DFT results

Compound & Symmetry & Method & Shear elastic modulus [GPa] & E [GPa] \\
\hline
RbAu5 & P6/mmm & r2SCAN meta-GGA & 27 & 74 \\
BaCoN & P4/mmm & r²SCAN+rVV10 & 41 & 106 \\